Computed values

We ran r2SCAN meta-GGA on Sr9Pb3Cu6Sn6Sb2Se32 [R3, no. 146] and found that its calculated band gap is 0.73 eV. We ran DD-r2SCANH with spin-orbit coupling on orthorhombic zinc germanium nitride [Pna21, no. 33] and found that its calculated band gap is 3.68 eV. Experiment gives it a band gap of 3.3 eV (orthorhombic). When hafnium oxide (Hf3O) [P-31m, no. 162] is calculated with DFT (PBEsol), the calculated band gap is 0.00 eV. We ran HSE06 hybrid DFT on zinc tungsten oxide (ZnW6O12) [R-3, no. 148] and found that its calculated band gap is 2.09 eV.